Simulation summary

[r2SCAN meta-GGA] non-crystalline Ga-Zn oxide of metal composition Ga:Zn = 5:1, Ga atom (bonded to 5 O; to 4 O without the defect; 3.44 Å from the defect) at interstitial H (charge +1; as a hydroxyl; nearest metals Ga at 2.4 Å, Ga at 2.4 Å, Ga at 2.6 Å, Zn at 2.7 Å and Zn at 3.1 Å) (remark: not checked against measurements; a learned potential made the glass; without the cell's charged background, about 0.2 eV higher per unit of positive charge; with the core hole its sign may differ): Ga 1s binding energy shift in the initial-state approximation, relative to the Ga mean in the pristine film = -0.16 eV, initial-state Ga 1s core-level binding energy shift relative to the same atom in the defect-free structure = -0.23 eV
[r2SCAN meta-GGA] amorphous InGaZnO_x (In/Ga/Zn molar ratio 1/3/2), Ga atom (bonded to 4 O; 3.25 Å from the defect) (the highest in shift of 3 such) at interstitial H (charge -1; as a hydroxyl; nearest metals Ga at 2.4 Å, Zn at 2.4 Å, In at 2.7 Å, Ga at 3.0 Å and Ga at 3.0 Å) (remark: not checked against measurements; a learned potential made the glass; metals trap two of the electrons, and in HSE06 such forms are almost never as stable as charge +1; without the cell's charged background, about 0.2 eV higher per unit of positive charge; with the core hole its sign may differ): Ga 1s binding energy shift in the initial-state approximation, relative to the Ga mean in the pristine film = 0.14 eV, initial-state Ga 1s core-level binding energy shift relative to the same atom in the defect-free structure = 0.05 eV
[r2SCAN meta-GGA] Ga₂O₃ (amorphous), Ga atom (bonded to 4 O; 3.74 Å from the defect) at interstitial H (charge +1; as a hydroxyl; nearest metals Ga at 2.5 Å, Ga at 2.5 Å, Ga at 2.8 Å, Ga at 2.9 Å and Ga at 3.2 Å) (remark: not checked against measurements; a learned potential made the glass; includes a lasting rearrangement of the glass; without the cell's charged background, about 0.2 eV higher per unit of positive charge; with the core hole its sign may differ): Ga 1s binding energy shift in the initial-state approximation, relative to the Ga mean in the pristine film = 0.20 eV, initial-state Ga 1s core-level binding energy shift relative to the same atom in the defect-free structure = -0.02 eV
[r2SCAN meta-GGA] amorphous In-Ga oxide (In:Ga = 1:2), Ga atom (bonded to 6 O; 2.52 Å from the defect) at interstitial H (charge +1; as a hydroxyl; nearest metals Ga at 2.4 Å, Ga at 2.5 Å, In at 3.0 Å, Ga at 3.2 Å and Ga at 3.3 Å) (remark: not checked against measurements; a learned potential made the glass; includes a lasting rearrangement of the glass; without the cell's charged background, about 0.2 eV higher per unit of positive charge; with the core hole its sign may differ): Ga 1s binding energy shift in the initial-state approximation, relative to the Ga mean in the pristine film = -0.04 eV, initial-state Ga 1s core-level binding energy shift relative to the same atom in the defect-free structure = 0.01 eV
[r2SCAN meta-GGA] non-crystalline Ga-Zn oxide of metal composition Ga:Zn = 2:1, Ga atom (bonded to 4 O; 3.09 Å from the defect) at interstitial H (charge +1; as a hydroxyl; nearest metals Ga at 2.3 Å, Zn at 2.5 Å, Zn at 2.5 Å, Ga at 2.9 Å and Ga at 3.1 Å) (remark: not checked against measurements; a learned potential made the glass; without the cell's charged background, about 0.2 eV higher per unit of positive charge; with the core hole its sign may differ): Ga 1s binding energy shift in the initial-state approximation, relative to the Ga mean in the pristine film = 0.40 eV, initial-state Ga 1s core-level binding energy shift relative to the same atom in the defect-free structure = 0.06 eV
[r2SCAN meta-GGA] non-crystalline Ga-Zn oxide of metal composition Ga:Zn = 1:1, Ga atom (with a share of the trapped electrons; neighbours O at 1.83, 1.90 and 1.91 Å; nearest metal Ga at 2.43 Å; 1.72 Å from the defect) at an O vacancy (charge 0; the missing O was bonded to 2 Ga and 1 Zn; nearest metals Ga at 1.2 Å, Ga at 1.7 Å, Zn at 2.7 Å, Ga at 3.1 Å and Zn at 3.3 Å) (remark: not checked against measurements; a learned potential made the glass; with the core hole its sign may differ): Ga 1s binding energy shift in the initial-state approximation, relative to the Ga mean in the pristine film = 0.12 eV, initial-state Ga 1s core-level binding energy shift relative to the same atom in the defect-free structure = 0.32 eV
[r2SCAN meta-GGA] amorphous InGaZnO_x (In/Ga/Zn molar ratio 3/2/1), Ga atom (bonded to 5 O; 3.46 Å from the defect) at interstitial H (charge +1; as a hydroxyl; nearest metals In at 2.6 Å, In at 2.7 Å, In at 2.7 Å, Ga at 2.8 Å and In at 3.0 Å) (remark: not checked against measurements; a learned potential made the glass; without the cell's charged background, about 0.2 eV higher per unit of positive charge; with the core hole its sign may differ): Ga 1s binding energy shift in the initial-state approximation, relative to the Ga mean in the pristine film = -0.01 eV, initial-state Ga 1s core-level binding energy shift relative to the same atom in the defect-free structure = 0.07 eV
[r2SCAN meta-GGA] amorphous InGaZnO_x (In/Ga/Zn molar ratio 2/1/2), Ga atom (bonded to 5 O; 3.07 Å from the defect) at an O vacancy (charge +2; the missing O was bonded to 2 In and 1 Zn; nearest metals In at 1.7 Å, In at 2.4 Å, Zn at 2.8 Å, Ga at 3.1 Å and Zn at 3.5 Å) (remark: not checked against measurements; a learned potential made the glass; without the cell's charged background, about 0.2 eV higher per unit of positive charge; with the core hole its sign may differ): Ga 1s binding energy shift in the initial-state approximation, relative to the Ga mean in the pristine film = 0.26 eV, initial-state Ga 1s core-level binding energy shift relative to the same atom in the defect-free structure = 0.31 eV